gas-phase reaction Mo(CO)6 → Mo(CO)5 + CO by optB88-vdW//PBE0-D3(BJ) (remark: the same calculation in ωB97M-V missed its lab check) => molar enthalpy of reaction at 298 K 166.0 kJ mol⁻¹
gas-phase dissociative ionization e⁻ + InMe(NMe2) → In(NMe2)⁺ + CH3 + 2 e⁻ by PBE0-D3(BJ)//ωB97X-D3(BJ) (remark: not checked against measurements) => thermochemical threshold at 0 K 7.56 eV
polar orthorhombic (Pca21) ZrO2 with Mg on 3.12% of the cation sites and compensating vacancies on 1.56% of the O sites, (111) film at -1% biaxial strain, one quasi-random Zr31MgO63 cell, single domain, axis 1 the long one and 3 along the polarization as counted from fluorite by GGA-PBEsol (remark: not checked against measurements) => out-of-plane d33,f of a substrate-clamped film -2.70 pm/V
Al3Zr in I4/mmm, (1 1 0)-oriented surface, outer planes as cut: Al2Zr2/Al4/Al2Zr2/Al4 at depths of 0.0/1.4/2.8/4.3 Å, axes: 4.0 × 4.0 × 17.3 Å by RPBE//rev-vdW-DF2 (remark: not checked against measurements) => surface energy (at mid-range chemical potentials) 1.85 J m⁻²
a-HfO2/a-SiO2 stack, Si atom (bonded to 3 O at 1.54 to 1.56 Å; 2.2 Å from the defect's centre; 3.6 Å into the amorphous SiO2 from the interface) at an O vacancy (charge +2; 3.1 Å into the amorphous SiO2 from the interface) in a stack by PBEsol ΔSCF on HSE06 geometries (remark: atoms' shifts narrowly missed their lab check; one small model of the interface; includes a wider rearrangement of the stack; a final state kept from drawing electrons into an empty level; the frozen core made Si's shifts 12% too large in test molecules) => final-state (screening) contribution to the Si 2p binding energy shift relative to the same atom in the defect-free structure -0.11 eV
the aqueous equilibrium [Fe(NH3)4(H2O)2]²⁺ + NH3 ⇌ [Fe(NH3)5(H2O)]²⁺ + H2O by ωB97M-V/SMD//B3LYP-D4 with 12 explicit outer waters (remark: this method missed its lab check; the method's mean absolute error on like measurements is 1.8 log units; a species may have a lower form) => log10 of the stability constant at 25 °C 0.7, standard Gibbs energy of reaction (ΔrG°) at 25 °C -4.2 kJ mol⁻¹
amorphous In-Ga-Zn oxide (In:Ga:Zn = 3:1:1), O atom (bonded to 2 In, 1 Ga and 1 Zn; 3.67 Å from the defect) at interstitial H (charge -1; as a hydroxyl; nearest metals In at 2.5 Å, Zn at 2.7 Å, In at 2.7 Å, In at 2.8 Å and Zn at 3.1 Å) by r²SCAN (remark: such values missed their lab check; a learned potential made the glass; it may ionize in a larger cell; metals trap two of the electrons, and in HSE06 such forms are almost never as stable as charge +1) => NQCC C_Q for ¹⁷O 1.89 MHz, EFG tensor asymmetry 0.80
4-monolayer-thick MoSe2 film with AbA BcB CaC BcB stacking order, sites lettered from the bottom, anions in capitals by optB86b-vdW (remark: not checked against measurements) => average electrostatic potential at the atoms of layer 2 relative to those of layer 1 (layers numbered from the bottom) -42.2 mV, average electrostatic potential at the atoms of layer 3 relative to those of layer 2 (layers numbered from the bottom) -49.7 mV, average electrostatic potential at the atoms of layer 4 relative to those of layer 3 (layers numbered from the bottom) 39.4 mV
transition state of the gas-phase reaction MoH2Cp2 + B(OH)(OSiH3)2 → MoH(OB(OSiH3)2)Cp2 + H2, singlet path; second reactant: a molecular model of boron's hydroxyl; surface modeled: silica by ωB97X-D3(BJ) => r_Mo–H (breaking bond) 2.32 Å, order of the breaking molybdenum-hydrogen bond from Mayer analysis 0.23, r_H–O (breaking bond) 1.79 Å, order of the breaking hydrogen-oxygen bond from Mayer analysis 0.00, Mo-O distance (forming bond) 2.74 Å, MBO of the forming Mo–O bond 0.16
gas-phase reaction GeCl2 → GeCl + Cl by a collision-limit estimate on r²SCAN-D4//PBE0-D3(BJ) (remark: not checked against measurements) => log10 of an upper bound on the high-pressure rate constant in s⁻¹ at 200 °C -28.3, log10 of an upper bound on the high-pressure rate constant in s⁻¹ at 300 °C -20.6, log10 of an upper bound on the high-pressure rate constant in s⁻¹ at 400 °C -15.2
Si(100)-(2×1), with one H on each dimer atom, reaction Si-H* + HfCl4 → Si-Cl* + HfHCl3, 1.18 nm² cell, gas at 10 Pa by transition-state theory on ωB97M-V//r²SCAN+rVV10 (remark: not checked against measurements) => kB T² d ln k_des/dT for the gaseous product at 250 °C 0.63 eV, log10(k_des/s⁻¹) of the gaseous product at 250 °C 11.4
zinc–oxygen bond breaking in Zn(OH)(H2O)2–OZn(OH)(H2O)2 on reaction with HCl in water (cluster model of an oxide of indium, gallium, zinc or tin, for example IGZO or ITO), 3 further explicit waters, etchant at 1 mol/L, its parts already together, a path on which the metal first binds the new group by ωB97M-V/SMD//B3LYP-D4 (remark: this method missed its lab check; the metal has fewer neighbors than in many solids, so may react far more easily than its film; the metal may hold too few waters; ωB97M-V's barriers on metals are below measured ones; forms with a further bridge, which can be much lower, were left out) => Gibbs energy of activation at 25 °C taken as the largest increase from the reactants or any preceding minimum 44.5 kJ mol⁻¹, log₁₀(k_TST/s⁻¹) per bond (25 °C, [preassociated etchant] = 1 M) 5.0